r2SCAN+rVV10 predicts that amorphous 96.4HfO2–3.6La2O3 (mol%) (remark: a learned potential made the glass) has a mean Born effective charge of hafnium of 4.97 e, a mean Born effective charge of lanthanum of 4.37 e and a mean Born effective charge of oxygen of -2.51 e.